DFT results

* post-perovskite CaPtO3(110)/monoclinic ScNbO4(110) interface: r2SCAN+rVV10 interfacial dipole energy -0.37 eV
* intermetallic La7Pd2Zn (space group P4/mbm): DFT (r2SCAN) total density of states (TDOS) at EF 0.95 per eV per atom, bare Sommerfeld coefficient 22.4 mJ/(mol K²)
* intermetallic BaGa3 (space group P63/mmc): DFT (r2SCAN) T_vis of a 10 nm film 26 %
* BeS (beryllium sulphide) (space group P63mc), p-type conduction: r2SCAN+SOC thermopower at 600 K for a doping level of 1e+18 cm⁻³ 656 μV/K, thermopower at 600 K for a doping level of 1e+19 cm⁻³ 459 μV/K, thermopower at 600 K for a doping level of 1e+20 cm⁻³ 271 μV/K, thermopower at 600 K for a doping level of 1e+21 cm⁻³ 119 μV/K
* BaIr2Sn2 (space group I4/mmm): DFT (r2SCAN) electric field gradient (EFG) Vzz at iridium nuclei -4.14 ×10²¹ V/m², asymmetry parameter of the electric field gradient at Ir 0.00
* intermetallic Zr2NiPt (space group Amm2): DFT (r2SCAN) electric field gradient (EFG) Vzz at platinum nuclei 32.0 ×10²¹ V/m², asymmetry parameter of the electric field gradient at Pt 0.28
* intermetallic V2CuAu (space group P4mm): DFT (r2SCAN) electric field gradient (EFG) Vzz at gold nuclei -14.1 ×10²¹ V/m², asymmetry parameter of the electric field gradient at Au 0.00
* zinc beryllium oxide (Zn2BeO3) (space group Imm2), O self-interstitial: hybrid DFT (HSE06) (0/1-) acceptor level above the valence band 2.79 eV, (0/1-) acceptor level below the conduction band 0.78 eV, (1-/2-) double acceptor level above the valence band 2.86 eV, (1-/2-) double acceptor level below the conduction band 0.71 eV
* CaAl2O4 (calcium monoaluminate) (space group P21/c), p-type conduction: HSE06+SOC (remark: The holes are so heavy that they may hop rather than move in bands, which the calculation assumes) maximum power factor divided by relaxation time at 600 K 2.9 ×10¹⁰ W/(m K² s), maximum power factor divided by relaxation time at 900 K 3.8 ×10¹⁰ W/(m K² s)
* intermetallic Mg14CoSn (space group P-6m2): DFT (r2SCAN) avg. Bader charge (Co) -3.92 e, avg. Bader charge (Sn) -2.97 e
* sulvanite copper niobium sulfide, Mn-on-Nb substitution: r2SCAN with HSE06 band edges (remark: further charges may be stable) (1-/2-) double acceptor level below the conduction band 0.13 eV
* rubidium scandium neptunium sulfide (Rb2ScNpS4) (space group P2/m): r2SCAN+rVV10 cell volume per atom 26.3 Å3/atom